{"formula": "aqueous [MoCl(OH)₅]²⁻ ion", "case": "octahedral triplet, two unpaired electrons", "xc": "ωB97M-V/SMD//B3LYP-D4 with no outer waters", "IAO charge on Mo [e]": 1.62, "net charge on the Cl ligand from IAO population analysis [e]": -0.68, "IAO group charge averaged over the hydroxide ligands [e]": -0.59, "IAO partial charge of the most positively charged hydrogen atom [e]": 0.373, "atomic spin population of molybdenum": 1.87}